FrGaP in #71 was studied in r²SCAN+SOC, where its mean density of states in a window of roughly ±0.2 eV centred on E_F equals 0.216 states/eV per atom.